With HSE06 with spin–orbit coupling, we obtain for NaNbSe2 (P63/mmc) a σ/τ (undoped, 600 K) of 0.00080 ×10¹⁸ per Ω m s and a σ/τ (undoped, 900 K) of 0.036 ×10¹⁸ per Ω m s. With HSE06 with spin–orbit coupling, we obtain for Zn₂TeSe (P3m1) an intrinsic a-axis conductivity normalised by the relaxation time τ at 600 K of 2.2e-05 ×10¹⁸ per Ω m s, an intrinsic a-axis conductivity normalised by the relaxation time τ at 900 K of 0.0021 ×10¹⁸ per Ω m s, an undoped electrical conductivity over relaxation time along the c axis at 600 K of 1.5e-05 ×10¹⁸ per Ω m s and an undoped electrical conductivity over relaxation time along the c axis at 900 K of 0.0015 ×10¹⁸ per Ω m s. Calculations on LaBiO2Te (I4mm) with HSE06 with spin–orbit coupling yield an intrinsic a-axis conductivity normalised by the relaxation time τ at 600 K of 0.00089 ×10¹⁸ per Ω m s, an intrinsic a-axis conductivity normalised by the relaxation time τ at 900 K of 0.040 ×10¹⁸ per Ω m s, an undoped electrical conductivity over relaxation time along the c axis at 600 K of 0.00013 ×10¹⁸ per Ω m s and an undoped electrical conductivity over relaxation time along the c axis at 900 K of 0.0078 ×10¹⁸ per Ω m s. With r2SCAN with spin–orbit coupling, we obtain for CuGa₂AsS₂ (I4̄m2) (remark: The undoped crystal's own electrons and holes change the coefficient by 10 μV/K or more up to 10¹⁹ per cm³ at 600 K and up to 10¹⁹ at 900 K, and the second set's often at heavier doping and lower temperature too. Those values, of which some even have their sign reversed, hang on the gap, and on giving electrons and holes the same relaxation time. r2SCAN usually makes a gap too narrow. HSE06 gives these bands a gap of 1.14 eV) an intrinsic a-axis conductivity normalised by the relaxation time τ at 300 K of 0.00086 ×10¹⁸ per Ω m s, an intrinsic a-axis conductivity normalised by the relaxation time τ at 600 K of 0.11 ×10¹⁸ per Ω m s, an intrinsic a-axis conductivity normalised by the relaxation time τ at 900 K of 0.70 ×10¹⁸ per Ω m s, an undoped electrical conductivity over relaxation time along the c axis at 300 K of 0.00067 ×10¹⁸ per Ω m s, an undoped electrical conductivity over relaxation time along the c axis at 600 K of 0.087 ×10¹⁸ per Ω m s and an undoped electrical conductivity over relaxation time along the c axis at 900 K of 0.53 ×10¹⁸ per Ω m s. With HSE06 with spin–orbit coupling, we obtain for the lutetium bismuth oxide Lu₃BiO₃ (C2/m) an electrical conductivity per relaxation time σ/τ of the undoped material in its most conductive direction at 300 K of 0.0027 ×10¹⁸ per Ω m s, an electrical conductivity per relaxation time σ/τ of the undoped material in its most conductive direction at 600 K of 0.72 ×10¹⁸ per Ω m s, an electrical conductivity per relaxation time σ/τ of the undoped material in its most conductive direction at 900 K of 5.3 ×10¹⁸ per Ω m s, a second-largest eigenvalue of the σ/τ tensor at zero doping and 300 K of 0.00024 ×10¹⁸ per Ω m s, a second-largest eigenvalue of the σ/τ tensor at zero doping and 600 K of 0.045 ×10¹⁸ per Ω m s and a second-largest eigenvalue of the σ/τ tensor at zero doping and 900 K of 0.27 ×10¹⁸ per Ω m s. With r2SCAN with spin–orbit coupling, we obtain for paraelectric antimony sulfide iodide a σ/τ (undoped, 900 K) of 0.00053 ×10¹⁸ per Ω m s. Calculations on molybdenum ditelluride (P2₁/m) with r2SCAN with spin–orbit coupling (remark: The undoped crystal's own electrons and holes change the coefficient by 10 μV/K or more up to 10²⁰ per cm³ at 300 K, up to 10²¹ at 600 K and up to 10²¹ at 900 K, and the second set's often at heavier doping and lower temperature too. Those values, of which some even have their sign reversed, hang on the overlap, and on giving electrons and holes the same relaxation time. r2SCAN can close a real gap. HSE06 gives these bands no gap) yield a σ/τ (undoped, 300 K) of 12 ×10¹⁸ per Ω m s, a σ/τ (undoped, 600 K) of 19 ×10¹⁸ per Ω m s and a σ/τ (undoped, 900 K) of 26 ×10¹⁸ per Ω m s. With r2SCAN with spin–orbit coupling, we obtain for MgGa2SiAs4 (I-42m) an intrinsic a-axis conductivity normalised by the relaxation time τ at 600 K of 7.9e-05 ×10¹⁸ per Ω m s, an intrinsic a-axis conductivity normalised by the relaxation time τ at 900 K of 0.0067 ×10¹⁸ per Ω m s, an undoped electrical conductivity over relaxation time along the c axis at 600 K of 7e-05 ×10¹⁸ per Ω m s and an undoped electrical conductivity over relaxation time along the c axis at 900 K of 0.0059 ×10¹⁸ per Ω m s.